Computed values

formula, case, method, remark, net magnetic moment of the simulation cell (spin only) [Bohr magnetons], maximum local spin moment [Bohr magnetons]
pyrite-type SnN2, "V_N^×, 24-atom supercell", SOGGA, doubtful, 0.142, 0.019